r2SCAN run on Li4ScF7 (P-1) finished: crystal density = 2.46 g/cm^3, E_compound − E_competing phases = 96 meV/atom, E_coh = 4.82 eV atom⁻¹
PBEsol run on Ti4NbBi4 (I4/m) finished: crystal density = 9.32 g/cm^3, E_compound − E_competing phases = -10 meV/atom, density of states at the Fermi level = 0.79 per eV per atom
r2SCAN+U run on Ba4Ti11O26 (P1) finished: crystal density = 4.62 g/cm^3, E_compound − E_competing phases = 24 meV/atom
r2SCAN run on CaSr4Cl10 (Immm, no. 71) finished: crystal density = 2.96 g/cm^3, E_compound − E_competing phases = 13 meV/atom, E_coh = 4.30 eV atom⁻¹
r2SCAN run on K2NaAlO3 (P-1) finished: crystal density = 2.73 g/cm^3, E_coh = 4.32 eV atom⁻¹
r2SCAN run on NiFe2 (Cmcm, no. 63) finished: crystal density = 8.15 g/cm^3, E_compound − E_competing phases = 37 meV/atom, E_coh = 4.70 eV atom⁻¹, density of states at the Fermi level = 0.41 per eV per atom
r2SCAN+rVV10 run on CaSn3Te4 (P4/mmm) finished: crystal density = 5.89 g/cm^3, E_compound − E_competing phases = 13 meV/atom, E_coh = 3.51 eV atom⁻¹
r2SCAN run on InBiSeS2 (Pnma, no. 62) finished: crystal density = 5.92 g/cm^3, E_compound − E_competing phases = 27 meV/atom, E_coh = 3.20 eV atom⁻¹
r2SCAN run on SnLi2GeS4 (I-42m, no. 121) finished: crystal density = 3.39 g/cm^3, E_compound − E_competing phases = 37 meV/atom, E_coh = 3.62 eV atom⁻¹
r2SCAN run on Al7Co2Fe2 (R-3m, no. 166) finished: crystal density = 4.24 g/cm^3, E_compound − E_competing phases = 229 meV/atom, E_coh = 4.12 eV atom⁻¹, density of states at the Fermi level = 0.50 per eV per atom
r2SCAN run on Ti3C2H (P-3m1, no. 164) finished: crystal density = 4.64 g/cm^3, E_compound − E_competing phases = 56 meV/atom, E_coh = 6.11 eV atom⁻¹, density of states at the Fermi level = 0.51 per eV per atom
r2SCAN run on Li2GeTeO6 (R3, no. 146) finished: crystal density = 4.96 g/cm^3, E_compound − E_competing phases = -19 meV/atom, E_coh = 4.38 eV atom⁻¹